## IrV4 (space group #12)
hybrid DFT (HSE06) results
atomic volume: 13.1 Å³/atom

## Ag2GeS3 (space group #36)
DFT-PBEsol results
formation energy from the elements: -0.24 eV atom⁻¹
observed: formation enthalpy -198 kJ/mol (298 K, EMF)

## Cs4CuO2RbS (space group #123)
mBEEF results
atomic volume: 35.7 Å³/atom

## AlInMn2 (space group #123)
DFT (r2SCAN) results
a-axis lattice constant: 2.875 angstrom
c: 3.905 angstrom
ρ: 6.473 g/cc
mean distance to the closest neighbouring atom: 2.819 angstrom
Al–neighbour distance averaged over the 12 closest atoms: 2.838 angstrom
In–neighbour distance averaged over the 12 closest atoms: 2.838 angstrom